DFT results

DFT-HSE06 run on IrTiCu6 in P4/mmm, No. 123 (remark: doubtful: it includes the strain energy of another functional's geometry) finished: formation enthalpy = 0.14 eV per atom
DFT-r2SCAN run on CaY2InC in P4/mmm, No. 123 finished: formation enthalpy = -0.50 eV per atom